According to WC, MnMg3O4 in Pmmm has a largest local spin magnetic moment μ_spin of 4.224 Bohr magnetons.
According to r²SCAN, RhRbCs3O4 in Cm ([010]–[100] shear strain: +3.6%) has a largest local spin magnetic moment μ_spin of 1.625 Bohr magnetons, an elastic strain energy of 1.071 meV/atom and a shearing stress of 0.391 GPa.
According to mBEEF, Mn2N in P-31m (parallel spin alignment) has a largest local spin magnetic moment μ_spin of 2.439 Bohr magnetons. Experimentally, Mn2N (ξ-Fe2N type, Pbcn) has an ordered moment of 1.4 μB (for Mn, 230 K, neutron diffraction).
At the HSE level, RhRb5SeO2 in P4/mmm shows a largest local spin magnetic moment μ_spin of 1.477 Bohr magnetons.